Computed values

At the LDA level, TaNbO₅ (Cm) (remark: doubtful: it includes the strain energy of another functional's geometry) shows a mixing energy relative to Ta₂O₅ and Nb₂O₅ in the C2/m structure of 3.144 meV atom⁻¹.